Simulation summary

Crystal & Space group & System & Method & Remark & Result \\
\hline
corundum (alumina) & - & zirconium-for-aluminum substitution neighboring a calcium-for-aluminum substitution, charge -1, spin 1/2, about C3 symmetry, nucleus: Zr with 6 O at 2.07 to 2.14 Å, part of the defect and with the most spin & r²SCAN on HSE06 geometries & - & N↑ − N↓ in the atom's Voronoi cell 0.654 electrons \\
4H-silicon carbide & - & scandium-for-silicon substitution neighboring an oxygen-for-carbon substitution, 4H polytype, charge 0, spin 1/2, on the hexagonal site of C and the quasi-cubic site of Si, about C1 symmetry, nucleus: Si with 3 C at 1.86 to 1.87 Å, with the most spin & PBEsol on HSE06 geometries & - & N↑ − N↓ in the atom's Voronoi cell 0.384 electrons \\
wurtzite GaN & P63mc & Mn on Ga's site next to P on N's site, charge 0, spin 2, about C3v symmetry, nucleus: Ga with 4 N at 1.93 to 1.98 Å, 2.86 Å from the atom with the most spin, mean of 3 alike & r²SCAN on HSE06 geometries & - & N↑ − N↓ in the atom's Voronoi cell 0.004 electrons \\
AlN (aluminum nitride) & - & vacancy on the nitrogen sublattice neighboring a beryllium-for-aluminum substitution, charge -1, spin 1/2, about Cs symmetry, nucleus: Al with 4 N at 1.86 to 1.91 Å, 5.86 Å from the atom with the most spin, mean of 2 alike & DD-PBE0 on HSE06 geometries & - & N↑ − N↓ in the atom's Voronoi cell 0.009 electrons \\
HfZrO4 & Pc & Y on Hf's site, polar orthorhombic phase, Hf and Zr in alternate (001) planes, charge +1, spin 1, about C1 symmetry, nucleus: Y with 7 O at 2.15 to 2.40 Å, part of the defect, 4.63 Å from the atom with the most spin & HSE06 & a lower, rearranged state exists; the defect's images may have set the spin's place & N↑ − N↓ in the atom's Voronoi cell 0.003 electrons; p-orbital spin population in the atom's PAW sphere 0.006 electrons; f-orbital spin population in the atom's PAW sphere 0.002 electrons \\
beta-Ga2O3 & C2/m & Ti on Ga's site next to interstitial H, charge +1, spin 1/2, on the Ga site with 6 O at a mean 2.00 Å, about C1 symmetry, nucleus: Ti with 6 O at 1.95 to 2.21 Å, part of the defect and with the most spin & DD-PBE0 on HSE06 geometries & - & N↑ − N↓ in the atom's Voronoi cell 0.910 electrons \\
Si (silicon) & - & nickel at an interstitial site neighboring substitutional zinc, charge -1, spin 1/2, about Cs symmetry, nucleus: Si with 4 Si at 2.36 Å, 5.88 Å from the atom with the most spin, mean of 2 alike & HSE06 & - & N↑ − N↓ in the atom's Voronoi cell 0.017 electrons; integrated s spin density inside the atomic PAW sphere 0.002 electrons; p-orbital spin population in the atom's PAW sphere 0.006 electrons; d-orbital spin population in the atom's PAW sphere 0.001 electrons \\
α-quartz silica & P3$_{2}$21, no. 154 & gallium-for-silicon substitution neighboring a gallium-for-silicon substitution, charge -1, spin 1/2, about C1 symmetry, nucleus: Si with 4 O at 1.58 to 1.63 Å, 3.62 Å from the atom with the most spin & DD-PBE0 on HSE06 geometries & - & N↑ − N↓ in the atom's Voronoi cell 0.000 electrons \\
ferroelectric orthorhombic hafnium oxide & - & magnesium-for-hafnium substitution neighboring a lanthanum-for-hafnium substitution, charge 0, spin 1/2, about C1 symmetry, nucleus: Hf with 7 O at 2.02 to 2.25 Å, 4.59 Å from the atom with the most spin & DD-PBE0 on HSE06 geometries & the electron may be partly the host's own & N↑ − N↓ in the atom's Voronoi cell 0.002 electrons \\
hexagonal lanthanum oxide & - & germanium-for-lanthanum substitution neighboring a fluorine-for-oxygen substitution, charge -1, spin 1/2, on the O site with 4 La at a mean 2.39 Å, about C1 symmetry, nucleus: La with 7 O at 2.35 to 2.81 Å, 3.9 Å from the atom with the most spin & r²SCAN on HSE06 geometries & this charge is never the stable one & N↑ − N↓ in the atom's Voronoi cell 0.007 electrons \\
anatase TiO2 & I41/amd & Ni on Ti's site, charge +1, spin 1/2, about Cs symmetry, nucleus: Ti with 6 O at 1.81 to 2.17 Å, 2.17 Å from the atom with the most spin & PBEsol on HSE06 geometries & a lower, rearranged state exists & N↑ − N↓ in the atom's Voronoi cell -0.013 electrons \\
ZnO (zinc oxide) & - & indium-for-zinc substitution neighboring a copper-for-zinc substitution, charge +1, spin 1/2, about C1 symmetry, nucleus: Cu with 4 O at 1.91 to 2.14 Å, part of the defect and with the most spin & DD-PBE0 on HSE06 geometries & - & N↑ − N↓ in the atom's Voronoi cell 0.780 electrons \\